Calculated properties

Y2CuAgSe4 [Cm] by DFT-HSE06 (remark: doubtful: it includes the strain energy of another functional's geometry) => energy of mixing from YCuSe2 and YAgSe2 in the C2/m structure 19.14 meV/atom